Simulation summary

crystal & space group & system & theory & remark & result \\
\hline
V10Ge7 & P-31m & - & optPBE-vdW & doubtful: it includes the strain energy of another functional's geometry & energy of formation -0.28 eV per atom \\
W2Cr & I4/mmm & (110) surface, 10.8 Å film & r²SCAN & - & density of states within about 0.2 eV of the Fermi level 0.722 states/eV per atom \\
CuPd2Fe(100) slab & I4/mmm, No. 139 & t_film = 5.8 Å & HISS & - & calculated band gap 0.00 eV \\
Cu9NiPt2 & P-3m1, No. 164 & - & EAM (force field) & - & bulk modulus 156 GPa \\
Hf13Re2Te10 & I4 & far pair & TM & - & density of states within about 0.4 eV of the Fermi level 0.444 states/eV per atom \\
Al2CoTi & P4/mmm, No. 123 & neutral Co-on-Ti antisite (CoTi), 32-atom supercell & r²SCAN & - & density of states within about 0.4 eV of the Fermi level 0.576 states/eV per atom; spin polarisation near the Fermi level 4.92 %; net spin moment of the cell 6.289 μB; largest spin moment on one atom 1.765 μB \\
ordered Hf0.5Zr0.5O2 & I41md, No. 109 & neutral vacant Hf site (VHf), 24-atom supercell & optB86b-vdW & doubtful: the moment doesn't fit the electron count, so bands are partly filled on this k-mesh & net spin moment of the cell 3.051 μB; largest spin moment on one atom 0.609 μB \\
GaAl5P6 & P-4m2 & Zn substituting for Al (site 3 of 3), 1 in 20 & r²SCAN & - & substitution energy 1.72 eV \\
AlLaCaS4 & P21/m, No. 11 & - & SevenNet-l3i5 (machine-learned potential) & - & volume 23.8 Å³ per atom \\
Au3Pt2Fe & Cm, No. 8 & - & GGA-PBEsol & - & density of states within about 0.4 eV of the Fermi level 0.753 states/eV per atom; spin polarisation near the Fermi level -50.04 %; largest spin moment on one atom 3.063 μB; energy of mixing from FePt5 and FeAu5 in the C2/m structure 18.56 meV/atom \\
Cr2CoTe4 & C2/m, No. 12 & - & DFT-LDA & - & calculated band gap 0.00 eV \\
V2AlN & R-3m & neutral V-on-Al antisite, 28-atom cell & HSEsol & - & density of states within about 0.4 eV of the Fermi level 0.590 states/eV per atom \\